HSE06 run on CoSeBr (#12), ultrathin sheet, 4 ML finished: ionisation energy = 6.28 eV
PBEsol run on intermetallic Ti4Fe5Ga (#123), (110) slab, 4.1 Å thin film (remark: doubtful) finished: E_surf = 2.40 J m⁻²
r²SCAN run on intermetallic Au2InSn3 (#187), V_{Au}^{0} (next to 2 Au and 6 Sn), 36-atom simulation cell, with respect to the elemental phases finished: formation energy E_f = 0.49 eV
LDA run on 2H-NbS2 (#194), Ru_{Nb}, substitution level 1/8 (remark: doubtful: it includes the strain energy of another functional's geometry) finished: substitutional energy = 1.23 eV
LDA run on scandium manganese phosphide (ScMn4P2) (#136), (100) slab, 13.5 Å thin film (remark: doubtful: it includes the strain energy of another functional's geometry) finished: E_surf = 2.94 J m⁻²
MS-B86bl run on Hf8TeSeS2 (#44) (remark: doubtful: it includes the strain energy of another functional's geometry) finished: E_form = -0.79 eV atom⁻¹
SG4 run on Mo3Ir (Pm-3n), Pd substituting for Ir, 1 in 8 finished: substitutional energy = 0.71 eV
r²SCAN run on intermetallic La7Ni16 (#42), Pd_{Ni} (6-fold site), substitution level 1/32 finished: density of electronic states g(E) within roughly 0.4 eV on either side of the Fermi level = 0.620 states/eV per atom
HSE06 run on MnPt3O8 (R-3m), sheet, 2 layers (remark: not the ground state) finished: ionisation energy = 8.44 eV
HISS run on intermetallic LaNiAu2 (#63), (001) slab, 15.0 Å thin film finished: calculated band-gap energy = 0.00 eV
HSE06 run on Ba2Cu2O3 (C2/m), (100) surface, 6.5 Å film finished: electron affinity χ = 1.28 eV
HSE06 run on rubidium cobalt oxide (Rb2CoO3) (#64), (001) slab, 13.0 Å thin film (remark: not the ground state; doubtful: the cells may be in different spin or electronic states, so their differences needn't come from the stated change) finished: ionisation energy = 4.38 eV
r²SCAN run on intermetallic RhCu7 (#225), Rh_{Cu}^{0} (next to 10 Cu and 2 Rh), supercell of 32 atoms finished: density of electronic states g(E) within roughly 0.4 eV on either side of the Fermi level = 0.475 states/eV per atom
LDA run on hafnium titanium carbide (Hf7TiC8) (#12) finished: density of electronic states g(E) within roughly 0.4 eV on either side of the Fermi level = 0.148 states/eV per atom
r2SCAN+SOC run on intermetallic Pd5Au4Ag2 (#2), (010) slab, 14.5 Å thin film finished: electron work function = 4.99 eV
r²SCAN run on scandium gallium nitride (Sc5GaN6) (#47), C_{N} (site 2 of 4), substitution level 1/24 finished: substitutional energy = 3.75 eV